DFT results

AlAs (Cmcm) by SG4 → density of states within about 0.2 eV of the Fermi level 0.401 states/eV per atom
1T-moly disulfide by r2SCAN+D3(BJ) → density of states within about 0.2 eV of the Fermi level 0.398 states/eV per atom, mean Fermi velocity 4.013 10⁵ m/s
Co$_2$P$_2$Sm (I4/mmm, no. 139), under uniaxial strain of +1.6% in the [001] direction by BEEF-vdW → density of states within about 0.2 eV of the Fermi level 1.701 states/eV per atom, spin polarisation near the Fermi level 71.23 %, largest spin moment on one atom 5.425 μB, energy relative to the unstrained cell 0.440 meV/atom, uniaxial stress, positive in tension 0.538 GPa
Au$_4$Ni$_4$Zr (I4/mmm, no. 139) by GGA-PBEsol → density of states within about 0.2 eV of the Fermi level 0.528 states/eV per atom